At the RPBE on rescaled r²SCAN geometries (VASP) level, interstitial boron at an intrinsic stacking fault on the (111) plane of Au (gold) (Fm-3m, no. 225) (remark: not checked against measurements) shows a segregation energy (on the lowest site in the fault, negative if bound) of -0.278 eV.
At the PBEsol on r²SCAN geometries level, a single interstitial Cs atom in a-InGaZnO4 (charge +1, mean over cells) (remark: not checked against measurements; a learned potential made the glass; a lower path may be missing) shows a barrier to migrate 10 Å from its lowest site of 3.54 eV.
At the r²SCAN+rVV10 level, the reaction MoCl5 → MoCl4* + Cl* at a full inhibitor layer of (dimethylamino)trimethylsilane (bound by SiMe3(NMe2) + H* → SiC3H9* + C2H7N; 3.0 per nm²), less one molecule per cell, on hydroxylated m-ZrO2(-111) slab carrying 4.5 bridging OH per nm² (1.33 nm² cell) shows a reacting Mo-O distance at the transition state of 1.81 Å, a reacting Cl-Zr distance at the transition state of 2.76 Å and a reacting Mo-Cl distance at the transition state of 3.14 Å.
At the harmonic transition-state theory on RPBE//rev-vdW-DF2 level, the reaction Mo(CH2CHCH2)Cp(CO)2* → Mo(CH2CHCH)Cp(CO)2* + H* on Mo(110) precovered with 1.1 (Cp) per nm² (1.75 nm² cell) (remark: may be too fast, as any rise to the separated fragments isn't counted) shows a log10 of the reaction probability per collision from the gas (300 °C, if the layer doesn't block it) of 0.0.
According to r²SCAN+rVV10//rev-vdW-DF2, the reaction Rh(acac)(CO)2* + O* → Rh(CH3C(O)CHC(CH2)O)(CO)2* + OH* on Rh(111) precovered with 7.6 O per nm² (1.57 nm² cell, acac: acetylacetonate) (remark: the same calculation in rev-vdW-DF2 missed its lab check on clean surfaces' barriers; the layer rearranges into a higher form than its reference, and a lower one may exist; the search may have missed a lower arrangement of the layer; the slab's lower magnetic state isn't used; the clean surface's cell may differ in width) has an energy of the transition state less that on the clean surface, both relative to the gas of 2.53 eV.
At the r2SCAN level, HfO2 in the tetragonal P42/nmc structure with Er replacing 6.25% of the cations, charge-balanced by vacancies on 1.56% of the O sites (stress-free, one quasi-random Hf30Er2O63 cell) (remark: the same calculation in r2SCAN+rVV10 missed its lab check; the tetragonal cell is distorted, and is tetragonal only on average; linear only in small fields; functionals disagree widely) shows a mean static permittivity (at fixed strain) of 39.7, a lowest principal static permittivity (at fixed strain) of 20.5, a middle principal static permittivity (at fixed strain) of 39.9 and a highest principal static permittivity (at fixed strain) of 58.6.
At the transition-state theory on optB88-vdW//r²SCAN+rVV10 level, the reaction OH* + aniline → NHPh* + H2O on amorphous-like RuO2 layer on Ru(0001) with 3.8 surface OH per nm² (modelling Ru's native oxide) (1.57 nm² cell, gas at 10 Pa) (remark: not checked against measurements; its electronic state is in doubt; one patch of a glass that a learned potential made) shows a Arrhenius activation energy of desorption of the gaseous product (250 °C) of 0.72 eV and a log10 of the rate constant of desorption of the gaseous product in s⁻¹ (250 °C) of 10.1.
At the r2SCAN level, an N vacancy near the interface of Si3N4 on the polar faces of Al0.25Ga0.75N (5.0 Å into the amorphous Si3N4 from interface 1, the metal face, (0001), of Al0.25Ga0.75N against Si3N4, total charge +2, reaction: H in the N vacancy → the vacancy + H on a nearby anion) (remark: one path at one site in one model; may include a change elsewhere in the stack; only H's modes are counted; not checked against measurements) shows a zero-point correction to the forward barrier (with hydrogen) of -0.084 eV, a zero-point correction to the forward barrier (with deuterium) of -0.060 eV, a zero-point correction to the reverse barrier (with hydrogen) of -0.169 eV, a zero-point correction to the reverse barrier (with deuterium) of -0.119 eV, a zero-point correction to the reaction energy (with hydrogen) of 0.084 eV and a zero-point correction to the reaction energy (with deuterium) of 0.060 eV.
At the HSE06-D3(BJ)//r²SCAN+rVV10 with a ωB97M-V cluster correction level, the etch step (*O)2Si(CH3)2 + H2O(g) → (*O)Si(CH3)2(OH) + *OH (H2O breaking the Si-O back bond) on amorphous SiO2 with 4.1 Si-CH3 per nm² (at the Si that starts bonded to O at 1.64, O at 1.65, C at 1.84 and C at 1.85 Å, whose 1.64 Å bond breaks, 1.45 nm² cell) (remark: r2SCAN+rVV10 missed its lab check on barriers; a higher saddle may lie on the way; may include the release of crowding strain; one patch of a glass that a learned potential made; one site of one small amorphous model) shows an activation barrier (from the adsorbed state) of 1.60 eV, a transition-state energy (relative to the separated reactants) of 1.20 eV and a reverse barrier of 1.52 eV.
At the ωB97M-V//ωB97X-D3(BJ) level, the gas-phase dissociation MgCl(SMe) → Mg(SMe) + Cl (remark: not checked against measurements) shows a bond dissociation energy at 0 K of 4.84 eV.
At the rev-vdW-DF2 level, the reaction SiBrI3* → SiBrI2* + I* on Si-terminated NbSi2(10-12) (remark: it probably has a faster way to split) shows a Si-I distance in the transition state (breaking bond) of 2.76 Å, a magnitude of the transition state's imaginary frequency (rigid slab) of 15 cm-1, a net Bader charge on the adsorbate in the transition state of -0.28 e and a zero-point correction to the forward barrier of -0.01 eV.
According to r²SCAN+rVV10, polar orthorhombic (Pca21) Hf0.5Zr0.5O2 with Al on 6.25% of the cation sites and compensating vacancies on 1.56% of the O sites ((001) film at -2% biaxial strain, one quasi-random Hf15Zr15Al2O63 cell, uniform polarization reversal with oxygen crossing the cation planes, through Pbcm) has a mean travel of the anions relative to the cations of 0.737 Å and an effective charge of an anion over its travel of -1.97 e.
According to r2SCAN, a Zn atom (bonded to 5 O; 2.70 Å from the defect) at interstitial H (charge +1; as a hydroxyl; nearest metals Ga at 2.3 Å, Zn at 2.6 Å, Zn at 2.7 Å, Ga at 2.9 Å and In at 3.1 Å) in low-density a-InGaZnO4 (ρ = 5.53 g/cm³) (remark: such values missed their lab check; a learned potential made the glass) has a quadrupole coupling C_Q of ⁶⁷Zn of -27.9 MHz and a field-gradient asymmetry η of 0.70.
At the r²SCAN+rVV10 level, the reaction Al(CH3)3(g) + H* → Al(CH3)2* + CH4(g) (exchange with a surface group; the two bonds swap partners) at a surface Si atom on H-passivated 4H-SiC(0001) (0.98 nm² cell) shows a Bader charge of the reacting Si atom at the transition state of 2.04 e, a Bader charge of the reacting H atom at the transition state of -0.25 e, a Bader charge of the reacting Al atom at the transition state of 2.32 e and a Bader charge of the reacting C atom at the transition state of -0.51 e.
At the one-shot HSE06 on r²SCAN+rVV10 orbitals and geometries level, an isolated slab with 8 metal-atom layers built from bulk antipolar Pbca HfO2 in the (010) orientation (indexed on a 10.0 × 5.2 × 5.0 Å cell, bare) (remark: this method missed its lab check; the k-mesh can miss a band edge) shows an ionisation energy (from the bulk band edge, mean of both faces) of 10.06 eV.
According to ωB97M-V//ωB97X-D3(BJ), the gas-phase DI process e⁻ + CF3CH2OH → 2e⁻ + CF3⁺ + CH2OH (parent molecule: 2,2,2-trifluoroethanol) has a thermochemical threshold energy at 0 K of 13.03 eV.